* rhombohedral Sr₂Eu(PO₄)₂ (R-3m, #166): HSE06, on the structure from r²SCAN+rVV10 optical dielectric constant 3.03
* In2WO6 (P42/mnm), temperature: 300: Boltzmann equation in PET-MAD, on a structure that the potential relaxed and DFT didn't MLIP-BTE ⟨κ_lat⟩ at 300 K 12.13 W m⁻¹ K⁻¹, phonon thermal conductivity in the direction of highest conductivity at 300 K from Boltzmann transport calculations with an ML potential 12.64 W m⁻¹ K⁻¹, Boltzmann-transport lattice thermal conductivity κl along the poorest-conducting direction at 300 K from a machine-learned force field 11.11 W m⁻¹ K⁻¹, anisotropy factor κ_lat(max)/κ_lat(min) at T = 300 K from the BTE with MLIP force constants 1.14, average lattice thermal conductivity without isotope scattering at 300 K from the Boltzmann transport equation with a machine-learned interatomic potential 12.16 W m⁻¹ K⁻¹, MLIP-BTE average phonon linewidth normalized by frequency at 300 K 1.98 %
* CuAlSeS (I212121): DD-RSH-CAM with spin-orbit coupling offset of the lowest direct gap above the band gap calculated with DD-RSH-CAM 0.00 eV
* tetragonal LaTe₃S (P4/nmm, #129): r²SCAN+rVV10, from the Fermi surface average Drude plasma frequency 6.44 eV
* delafossite CuFeO2 (R-3m): r²SCAN+U rigidity modulus 53 GPa, Young's modulus E 142 GPa
* La2TiIr4Si3 (P-4m2), (103) surface: r2SCAN surface energy σ 1.66 J/m²
* triclinic Ca₂Ge₃Cl₂F₁₂ (P1, #1): r²SCAN+rVV10 ΔEf -2.92 eV/atom
* trigonal CrTiNbO₆ (P3, #143): r2SCAN ΔEf -2.88 eV/atom
* orthorhombic iridium diphosphide (Fdd2, #43): r2SCAN ΔEf -0.82 eV/atom
* rhombohedral LaY₃NiTe₄ (R3m, #160): r2SCAN Ep,mid/Ep,max of the three principal plasma energies 1, flat-surface solar absorptance 51 %, T_vis (daylight, 10 nm thick film) 52 %, −ε′/ε″ (633 nm) 0.00, 633 nm reflectivity 25 %, 633 nm reflectivity contrast between light polarizations 1 points
* trigonal chromium dioxide (P-31m, #162): r²SCAN+U net magnetic moment μ 0.67 μB per atom; vs experiment: CrO2 (P42/mnm): saturation moment per atom 0.677 μB (extrapolated to 0 K)
* HgZnSi2P4 (I-4): HSE06 calculated bandgap energy 2.20 eV